DFT results

## TiF4 adsorbed on the clean RuAl(110) surface, non-dissociative adsorption, θ = 1.00 nm⁻²
rev-vdW-DF2 results
shortest bond from adsorbate Ti to surface Ru: 2.38 Å